crystal; space group; system; theory; result
ordered Hf0.5Zr0.5O2; P-1; Co interstitial (Co(i)), alloy with ordered site occupancies; r2SCAN; "nearest-neighbour Co–O distance, charge state +4 1.77 angstrom; nearest-neighbour Co–O distance, charge state +3 1.83 angstrom; nearest-neighbour Co–O distance, charge state +2 1.88 angstrom; nearest-neighbour Co–O distance, charge state 0 1.91 angstrom; nearest-neighbour Co–O distance, charge state -1 1.89 angstrom"
rutile (TiO2); -; Co dopant on a Ti site (CoTi); r2SCAN; "nearest-neighbour Co–O distance, charge state -2 2.01 angstrom; magnitude of the Co displacement from its lattice site for defect charge -2 0.00 angstrom; nearest-neighbour Co–O distance, charge state -3 2.01 angstrom; magnitude of the Co displacement from its lattice site for defect charge -3 0.00 angstrom"